Relaxed structures from a DFT study of O on P's site next to P on In's site in InP (F-43m)

They can include metastable forms, forms that only their symmetry keeps from distorting, and reference structures, such as a clean host or a free molecule. Many lattices were held, and may come from another functional. Learned potentials proposed many of the starting structures, and made any amorphous part.

A supercell with the defect (107 In, 1 O and 108 P atoms, charge +3), relaxed in r2SCAN:
216
Lattice="0 0 17.7201 0 17.7203 0 -17.7203 0 0" pbc="T T T"
In -8.879 2.965 0.016
In -11.844 5.87 0.011
In -5.938 5.938 0.004
In -14.757 8.862 0.015
In -8.876 8.875 0.016
In -2.965 8.879 0.016
In -17.705 11.777 0.015
In -11.837 11.836 0.012
In -5.87 11.844 0.011
In -8.862 14.757 0.015
P -17.712 17.71 0.01
In -11.777 17.705 0.015
In -14.768 14.768 0.09
In -3.174 3.173 0.224
P -16.384 1.234 1.336
P -1.234 16.383 1.337
P -4.439 1.429 1.485
P -10.33 1.471 1.491
P -13.35 4.361 1.465
P -7.376 4.425 1.478
P -1.429 4.439 1.485
P -16.236 7.38 1.484
P -10.349 7.357 1.47
P -4.425 7.375 1.477
P -13.274 10.325 1.486
P -7.357 10.348 1.47
P -1.471 10.329 1.491
P -16.224 13.243 1.496
P -10.325 13.274 1.486
P -4.361 13.35 1.465
P -13.242 16.223 1.497
P -7.381 16.236 1.484
In -2.856 0.02 2.92
In -0.02 2.856 2.919
In -14.77 5.882 2.95
In -11.825 2.938 2.951
In -5.931 2.953 2.986
In -8.866 5.901 2.959
In -2.953 5.93 2.985
In -11.802 8.84 2.962
In -17.705 8.862 2.963
In -5.901 8.865 2.959
In -14.734 11.778 2.986
In -8.84 11.802 2.962
In -2.938 11.825 2.951
In -11.778 14.733 2.987
In -17.629 14.768 2.952
In -5.882 14.77 2.95
In -14.768 17.629 2.952
In -8.862 17.705 2.963
P -13.331 1.458 4.39
P -7.387 1.459 4.439
P -16.256 4.361 4.37
P -10.35 4.417 4.42
P -4.426 4.426 4.429
P -13.298 7.362 4.422
P -7.385 7.385 4.422
P -1.459 7.387 4.439
P -16.235 10.325 4.446
P -10.327 10.327 4.43
P -4.416 10.35 4.42
P -13.272 13.271 4.448
P -7.362 13.298 4.422
P -1.458 13.331 4.389
P -10.325 16.234 4.446
P -4.361 16.256 4.37
P -1.463 1.463 4.464
P -16.223 16.223 4.478
In -14.769 2.938 5.895
In -8.875 2.947 5.906
In -2.961 2.961 5.921
In -17.709 5.87 5.876
In -11.815 5.898 5.905
In -5.915 5.915 5.902
In -14.759 8.84 5.918
In -8.855 8.855 5.913
In -2.947 8.875 5.906
In -17.708 11.837 5.883
In -11.795 11.795 5.925
In -5.898 11.815 5.905
In -14.734 14.733 5.942
In -8.84 14.758 5.919
In -2.938 14.769 5.895
In -17.705 17.705 5.943
In -11.837 17.708 5.884
In -5.87 17.709 5.877
P -16.229 1.471 7.391
P -10.355 1.461 7.365
P -4.432 1.472 7.378
P -13.3 4.417 7.37
P -7.394 4.432 7.37
P -1.472 4.432 7.377
P -16.25 7.357 7.372
P -10.342 7.38 7.378
P -4.432 7.394 7.37
P -13.29 10.327 7.393
P -7.379 10.342 7.379
P -1.461 10.356 7.364
P -16.235 13.274 7.395
P -10.327 13.289 7.393
P -4.416 13.3 7.371
P -13.274 16.234 7.395
P -7.357 16.25 7.372
P -1.471 16.229 7.391
In -11.814 2.947 8.845
In -17.704 2.965 8.841
In -5.92 2.957 8.839
In -2.957 5.92 8.839
In -17.705 8.876 8.844
In -2.947 11.814 8.845
In -8.875 17.704 8.845
In -2.965 17.704 8.841
In -14.761 5.902 8.855
In -8.866 5.91 8.854
In -11.807 8.855 8.865
In -5.909 8.866 8.854
In -14.758 11.802 8.88
In -8.855 11.807 8.865
In -17.705 14.757 8.859
In -11.802 14.758 8.88
In -5.901 14.761 8.855
In -14.757 17.705 8.858
P -13.281 1.459 10.333
P -7.401 1.485 10.319
P -1.48 1.481 10.298
P -16.243 4.425 10.344
P -10.35 4.432 10.326
P -4.443 4.443 10.316
P -13.298 7.385 10.336
P -7.391 7.391 10.329
P -1.485 7.401 10.319
P -10.341 10.341 10.341
P -4.432 10.35 10.326
P -7.384 13.298 10.336
P -1.459 13.281 10.334
P -16.236 16.236 10.34
P -4.425 16.243 10.345
P -16.25 10.348 10.363
P -13.298 13.298 10.358
P -10.348 16.25 10.363
In -2.955 2.955 11.747
In -0.011 0.011 11.751
In -14.735 2.953 11.789
In -8.881 2.957 11.8
In -17.717 5.938 11.782
In -11.817 5.915 11.805
In -5.919 5.919 11.801
In -14.761 8.866 11.819
In -8.866 8.866 11.81
In -2.957 8.881 11.8
In -17.709 11.844 11.85
In -11.815 11.815 11.822
In -5.915 11.818 11.805
In -2.952 14.735 11.79
In -14.77 14.77 11.838
In -8.865 14.761 11.819
In -11.844 17.709 11.85
In -5.937 17.717 11.783
P -16.235 1.429 13.28
P -10.342 1.472 13.288
P -4.444 1.525 13.276
P -13.291 4.427 13.293
P -7.404 4.443 13.277
P -1.525 4.444 13.276
P -16.243 7.376 13.295
P -10.35 7.394 13.288
P -4.443 7.404 13.277
P -13.3 10.35 13.303
P -1.472 10.343 13.288
P -7.394 10.35 13.288
P -10.349 13.3 13.304
P -4.426 13.292 13.294
P -7.375 16.243 13.295
P -1.429 16.236 13.281
P -16.256 13.35 13.359
P -13.35 16.256 13.359
In -17.496 3.173 14.546
In -3.172 17.497 14.548
In -11.799 2.961 14.759
In -5.973 2.955 14.765
In -14.735 5.93 14.767
In -8.881 5.92 14.763
In -2.955 5.972 14.765
In -17.704 8.879 14.755
In -11.814 8.875 14.773
In -5.92 8.881 14.763
In -14.769 11.825 14.782
In -8.875 11.814 14.773
In -2.961 11.799 14.759
In -5.93 14.735 14.767
In -11.825 14.769 14.782
In -8.879 17.704 14.755
In -14.801 0.02 14.863
In -0.02 14.801 14.864
P -7.422 1.481 16.24
P -10.343 4.432 16.248
P -4.444 4.444 16.195
P -7.401 7.401 16.235
P -1.481 7.422 16.239
P -16.229 10.329 16.248
P -4.432 10.343 16.248
P -10.329 16.229 16.249
P -13.257 1.464 16.257
P -16.235 4.439 16.291
P -13.281 7.386 16.261
P -10.356 10.356 16.259
P -13.33 13.331 16.262
P -7.386 13.281 16.261
P -1.463 13.257 16.257
P -4.439 16.235 16.291
P -16.384 16.384 16.486
O -0.871 0.865 16.854
In -5.969 0.011 17.709
In -14.801 2.856 17.7
In -0.011 5.968 17.709
In -2.857 14.801 17.7
